Calculated properties

[r2SCAN] Ru5AuGa6 [Immm]: interband contribution to ε2 at 0.5 eV = 90, interband contribution to ε2 at 0.75 eV = 34, interband contribution to ε2 at 1 eV = 18, interband contribution to ε2 at 1.25 eV = 14, interband contribution to ε2 at 1.5 eV = 12, interband contribution to ε2 at 2 eV = 15
[r2SCAN] SrMnN2 [Cmce, No. 64]: shortest Mn–N bond length = 1.79 Å, shortest Sr–N bond length = 2.52 Å
[r2SCAN] MnPt3Cu [Cmcm]: magnetic moment = 0.0 μB per atom
[r2SCAN] BaAg2Bi2O6 [C2/m, No. 12]: density of states at the Fermi energy including spin-orbit interaction = 0.04 per eV per atom
[r2SCAN] Y3Mg3AgZn2 [P-62m, No. 189]: E_f = -0.3 eV atom⁻¹
[r2SCAN+U] Li2CaUF8 [I-4, No. 82]: magnetic moment = 0.2 μB per atom
[r2SCAN] Zr3PdPt2Zn2Al [Amm2, No. 38]: 3d-projected electron count per Zn site in the occupied bands = 9.9, occupied Zn 3d band center relative to the Fermi level = -7.27 eV, 3p-projected electron count per Al site in the occupied bands = 2.5, occupied Al 3p band center relative to the Fermi level = -3.06 eV
[r2SCAN+U] K2Mn3V2O8(CO3) [P6_3/m, No. 176]: electron band mass = 8.00 m0
[r2SCAN] Sc4Pt2Ga [R-3m, No. 166]: Sc 3d partial density of states at the Fermi level per eV per Sc atom = 0.75, Pt 5d partial density of states at the Fermi level per eV per Pt atom = 0.092, Ga 4s partial density of states at the Fermi level per eV per Ga atom = 0.059, Ga 4p partial density of states at the Fermi level per eV per Ga atom = 0.16
[r2SCAN] La8MgAg2 [C2/m, No. 12]: La 5d partial density of states at the Fermi level per eV per La atom = 1.08, La 4f partial density of states at the Fermi level per eV per La atom = 0.11, Ag 4d partial density of states at the Fermi level per eV per Ag atom = 0.080
[r2SCAN+U] Ca3FeAlZr2SiO12 [I-42d, No. 122]: c-axis electron effective mass = 46 m0
[r2SCAN] BaCaPtSi3 [Fmmm, No. 69]: 5p-projected electron count per Ba site in the occupied bands = 6.0, occupied Ba 5p band center relative to the Fermi level = -13.13 eV, 5d-projected electron count per Pt site in the occupied bands = 9.2, occupied Pt 5d band center relative to the Fermi level = -3.47 eV, 3p-projected electron count per Si site in the occupied bands = 3.3, occupied Si 3p band center relative to the Fermi level = -2.83 eV
[r2SCAN] TaWMo6 [P4/mmm, No. 123]: shear modulus = 126 GPa, Young's modulus of elasticity = 327 GPa, transverse contraction ratio = 0.30, theoretical density = 12.3 g/cm3, bulk modulus B = 270 GPa, universal elastic anisotropy (AU) = 0.22
[r2SCAN] Rb2ZnSn [Cmcm]: E_f = -0.2 eV atom⁻¹
[r2SCAN] CrRh3Ir2 [P2_1/m, No. 11]: magnetic moment = 0.2 μB per atom
[r2SCAN] Ta2Pt2GaAl [Pm, No. 6]: average Bader volume of Ta = 15.0 Å3, average Bader volume of Pt = 28.6 Å3, average Bader volume of Ga = 15.1 Å3, average Bader volume of Al = 7.0 Å3
[r2SCAN] NaAu2F7 [C2/c, No. 15]: main component Vzz of the EFG tensor at Na = -0.37 ×10²¹ V/m², sodium electric field gradient (EFG) asymmetry parameter = 0.98, Na quadrupolar coupling constant CQ (absolute value) = 0.922 MHz, highest Na NQR frequency = 0.530 MHz
[r2SCAN+rVV10] Eu3CdO [Pm-3m, No. 221]: 5d-projected electron count per Eu site in the occupied bands = 1.5, occupied Eu 5d band center relative to the Fermi level = -1.91 eV, 4f-projected electron count per Eu site in the occupied bands = 6.8, occupied Eu 4f band center relative to the Fermi level = -0.39 eV, 4d-projected electron count per Cd site in the occupied bands = 9.9, occupied Cd 4d band center relative to the Fermi level = -8.63 eV
[r2SCAN] Mg12RhIn3 [P4/mmm, No. 123]: Rh 4d partial density of states at the Fermi level per eV per Rh atom = 0.55, In 5s partial density of states at the Fermi level per eV per In atom = 0.060, In 5p partial density of states at the Fermi level per eV per In atom = 0.71
[r2SCAN] BaNi5P3 [Cmcm, No. 63]: ε1 at 633 nm = -1.7, imaginary relative permittivity (2nk) at 633 nm = 19
[r2SCAN] Mg3Ag2Al4 [C2/m]: perceptual lightness L* = 88, a* = 1, b* value = -3, CIELAB chroma C* = 3
[r2SCAN] ScPd8Te2 [Immm, No. 71]: Sc 3d partial density of states at the Fermi level per eV per Sc atom = 0.32, Pd 4d partial density of states at the Fermi level per eV per Pd atom = 0.44, Te 5s partial density of states at the Fermi level per eV per Te atom = 0.053, Te 5p partial density of states at the Fermi level per eV per Te atom = 0.83
[r2SCAN] VCr3 [Fm-3m, No. 225]: average net Bader charge per V atom = 0.48 e, average net Bader charge per Cr atom = -0.16 e
[r2SCAN] NbRuPdPt [Pmmm, No. 47]: volume-normalised absorption cross-section of a small spherical particle in water over 400–700 nm = 7.7 μm²/μm³, volume-normalised absorption cross-section of a small spherical particle in water over 700–1350 nm = 2.4 μm²/μm³